| compound | space group | theory | result | experiment |
|---|---|---|---|---|
| kagome-staircase cobalt orthovanadate | - | r²SCAN+U | ρ 4.69 g/cc; E_compound − E_competing phases -27 meV/atom | density 4500 kg/m³ |
| Cs3LiSi4 | P63mc | r²SCAN | ρ 2.74 g/cc; E_compound − E_competing phases 241 meV/atom; E_coh 2.74 eV per atom | - |
| Sr6ZnFe2WO14 | C2, monoclinic | r²SCAN+U | ρ 5.93 g/cc; E_compound − E_competing phases 19 meV/atom | - |
| Ca4MgTe3Se2 | Cm, monoclinic | r²SCAN | ρ 4.15 g/cc; E_coh 4.05 eV per atom | - |